Calculated properties

Compound  Symmetry  System  Theory  Remark  Result
reaction in which H2O2 in water oxidizes the gallium–phosphorus bond of the GaP model cluster Ga(OH)2(H2O)-PH2  -  4 extra explicit H2O, [etchant] = 1 M, multistep oxidation pathway  r2SCAN-D4/SMD//B3LYP-D4  this method missed its lab check; includes the metal's uptake of water; the metal may hold too few waters  free energy of the pre-reaction complex with respect to the isolated reactants at 25 °C -19.9 kJ mol⁻¹; Gibbs free energy of the first transition state (Ga-O bond formation and 2 H transfers) relative to the separated reactants at 25 °C 12.3 kJ mol⁻¹; free energy of intermediate 1 (bond not yet cleaved, new ligand other than water bound to the metal) at 25 °C with respect to the separated reactants -14.6 kJ mol⁻¹; relative Gibbs energy of TS2 (2 H transfers, 25 °C, separated reactants = 0) 39.4 kJ mol⁻¹; Gibbs free energy of the second intermediate (bond intact, new non-water ligand on the metal) relative to the separated reactants at 25 °C -3.2 kJ mol⁻¹; TS3 Gibbs energy relative to the separated reactants at 25 °C (P-O formation, Ga-P rupture, O-O rupture, H transfer) 33.8 kJ mol⁻¹
ZrSiO4  I41/amd  F on O's site next to interstitial H, charge +1, spin 1/2, about C1 symmetry, nucleus: Zr with 7 O at 2.12 to 2.49 Å and 1 F at 2.35 Å, with the most spin  DFT-HSE06  not checked against measurements; this charge is never the stable one  quadrupolar coupling constant of ⁹¹Zr 54.3 MHz; asymmetry parameter of the electric-field-gradient (EFG) tensor 0.79
wurtzite AlN  P63mc  Mg–H defect pair (Mg_Al–H_i), total spin moment of 1 μB in the -1 charge state and 0 μB in the -2 charge state  DFT-HSE06  one charge is never the lowest (negative U); the pair isn't bound at some charges; such values missed their lab check  ΔE_rel at q = -1, initial geometry q = -2 1.22 eV; Huang–Rhys factor on the q = -1 potential energy surface, starting from the q = -2 structure 18; accepting-mode phonon energy ħΩ for charge state -1, along the -1/-2 configuration coordinate 63 meV; ΔE_rel at q = -2, initial geometry q = -1 1.52 eV; Huang–Rhys factor on the q = -2 potential energy surface, starting from the q = -1 structure 20; accepting-mode phonon energy ħΩ for charge state -2, along the -1/-2 configuration coordinate 74 meV
the reaction CH3CCHCCH2* → CH2CCH* + CH3C* on Al/Cu-terminated θ-CuAl2(101)  -  -  r2SCAN+rVV10//rev-vdW-DF2  not checked against measurements  reaction energy for separately adsorbed reactants and products 0.76 eV
In+Gd co-substituted AlN in the zinc blende structure (cation site fractions: In 16.7%, Gd 16.7%)  -  zero external stress, random alloy modelled by one Al32In8Gd8N48 SQS  DFT-r2SCAN  not checked against measurements  lattice parameter a 4.626 Å
amorphous GeSe2  -  reaction Se-Se + H2 → Se-H + H-Se of one molecule with one Se-Se bond, at one 2.34 Å bond picked as typical, with the attacked Se bonded to 1 Se and 1 Ge, and the leaving Se to 1 Se and 1 Ge at an angle of 102° to the bond  transition-state theory on r2SCAN+rVV10  not checked against measurements; a learned potential made the glass; other bonds change too; no tunnelling or back reaction  log10 prefactor (s⁻¹, incl. ZPE term, 900 °C) 12.4
wurtzite GaN  P63mc  Mg–Mg defect pair (MgGa–MgGa), lowest-energy configuration for each charge state  DD-r2SCAN  not checked against measurements  Ω_rel for q = -1 with EF at the valence-band maximum 6.8 Å3; relaxation volume ΔV_rel of the -1 charge state, Fermi energy at the conduction band edge 0.8 Å3; dE_f/dε_∥ ((001) biaxial strain, tension positive, charge state -1, EF = E_VBM) -165 meV/%; strain derivative of the defect formation energy for uniaxial stress along [100] (tensile strain positive), charge state -1, EF at the VBM, minimum over defect orientations -59 meV/%; maximum strain derivative of the defect formation energy over orientations, uniaxial tension along [100], charge state -1, Fermi level at the VBM -53 meV/%
reaction Rh(EtCp)(cod)* → Rh(EtCp)* + cod* on Rh(211) precovered with 1.1 (EtCp) per nm²  -  1.78 nm² cell, cod: 1,5-cyclooctadiene  rev-vdW-DF2  this method missed its lab check on clean surfaces' barriers; an adsorbate's ring lies on the surface, and has nearly left its metal; DFT didn't follow the whole path  barrier height from the adsorbed reactant to the transition state 0.15 eV